According to r2SCAN, Sr2Rh5Si4 (space group Fmmm) has a number of electrons in occupied 4d states per Rh atom of 8.5, a centre of gravity of the occupied Rh 4d states with respect to the Fermi energy of -3.16 eV, a number of electrons in occupied 3p states per Si atom of 2.8 and a centre of gravity of the occupied Si 3p states with respect to the Fermi energy of -3.94 eV.

At the r2SCAN+rVV10 level, RuIrSb6 (space group C2/m) shows a number of electrons in occupied 4d states per Ru atom of 7.7, a centre of gravity of the occupied Ru 4d states with respect to the Fermi energy of -1.75 eV, a number of electrons in occupied 5d states per Ir atom of 8.2, a centre of gravity of the occupied Ir 5d states with respect to the Fermi energy of -2.60 eV, a number of electrons in occupied 5s states per Sb atom of 1.7 and a centre of gravity of the occupied Sb 5s states with respect to the Fermi energy of -8.99 eV.

According to r2SCAN, Bi3O3(AsO4) (space group R3m) has a number of electrons in occupied 4p states per As atom of 1.2, a VBM-referenced center of mass of the occupied As 4p partial DOS of -5.21 eV, a number of electrons in occupied 2p states per O atom of 5.0 and a VBM-referenced center of mass of the occupied O 2p partial DOS of -2.72 eV.

At the r2SCAN level, Cr2NRu2 (space group R-3m) shows a number of electrons in occupied 3d states per Cr atom of 4.8, a centre of gravity of the occupied Cr 3d states with respect to the Fermi energy of -2.67 eV, a number of electrons in occupied 4d states per Ru atom of 7.2, a centre of gravity of the occupied Ru 4d states with respect to the Fermi energy of -2.91 eV, a number of electrons in occupied 2p states per N atom of 4.1 and a centre of gravity of the occupied N 2p states with respect to the Fermi energy of -6.05 eV.

According to r2SCAN, LaPdSc2 (space group P4/mmm) has a number of electrons in occupied 5d states per La atom of 2.7, a centre of gravity of the occupied La 5d states with respect to the Fermi energy of -1.01 eV, a number of electrons in occupied 4f states per La atom of 0.1, a centre of gravity of the occupied La 4f states with respect to the Fermi energy of -0.56 eV, a number of electrons in occupied 3d states per Sc atom of 1.7 and a centre of gravity of the occupied Sc 3d states with respect to the Fermi energy of -1.49 eV.

At the r2SCAN level, alunite (Al3H6KO14S2) shows a number of electrons in occupied 3p states per S atom of 1.2, a VBM-referenced center of mass of the occupied S 3p partial DOS of -6.55 eV, a number of electrons in occupied 2p states per O atom of 5.0 and a VBM-referenced center of mass of the occupied O 2p partial DOS of -3.04 eV.

At the r2SCAN+rVV10 level, C9H5F3Hg (space group P212121) shows a number of electrons in occupied 5d states per Hg atom of 9.8, a VBM-referenced center of mass of the occupied Hg 5d partial DOS of -5.50 eV, a number of electrons in occupied 2p states per C atom of 2.7, a VBM-referenced center of mass of the occupied C 2p partial DOS of -3.66 eV, a number of electrons in occupied 1s states per H atom of 0.7 and a VBM-referenced center of mass of the occupied H 1s partial DOS of -4.95 eV.

At the r2SCAN level, TaNbCo4 (space group F-43m) shows a number of electrons in occupied 5d states per Ta atom of 4.1, a centre of gravity of the occupied Ta 5d states with respect to the Fermi energy of -2.45 eV, a number of electrons in occupied 4d states per Nb atom of 4.4, a centre of gravity of the occupied Nb 4d states with respect to the Fermi energy of -2.38 eV, a number of electrons in occupied 3d states per Co atom of 7.7 and a centre of gravity of the occupied Co 3d states with respect to the Fermi energy of -2.68 eV.